| crystal | case | theory | remark | result |
|---|---|---|---|---|
| O vacancy in the near-interface region of SiO₂ on strained Si₀.₅Ge₀.₅(001) (matched to Si) | 0.7 Å into the amorphous SiO2 from interface 2, at a site bonded to 2 Si | DFT-HSE06 | one site in one model | net spin moment (charge state 0) 0.00 μB; shortest distance across the vacancy, Si-Si (charge state 0) 2.58 Å |
| near-interface V_O, monoclinic HfO₂(001) on amorphous SiO₂ | 0.8 Å into the monoclinic HfO2 from interface 2, at a site bonded to 2 Hf | DFT-HSE06 | one site in one model | net spin moment (charge state -2) 0.00 μB; shortest distance across the vacancy, Hf-Hf (charge state -2) 3.05 Å; largest Hirshfeld spin of one atom, on Hf (charge state -2) 0.12 μB |
| O_i near the a-Al₂O₃/a-InGa₃Zn₂O₈ interface | 1.2 Å into the amorphous Al2O3 from interface 2, bonded to 1 Ga + 1 O + 1 Zn at charge +2, bonded to 2 Al + 1 Zn at charge -2 | DFT-HSE06 | one site in one model | net spin moment (charge state -2) 0.00 μB; length of the O atom's shortest bond, to Al (charge state -2) 1.742 Å; intrinsic atomic orbital (IAO) charge of the O atom (charge state -2) -1.00 e |
| an O vacancy with added 2 H near the interface of amorphous HfO2 on amorphous InGaZn4O7 | 0.2 Å into the amorphous HfO2 from interface 1 | DFT-HSE06 | one site in one model | net spin moment (charge state 0) 0.00 μB |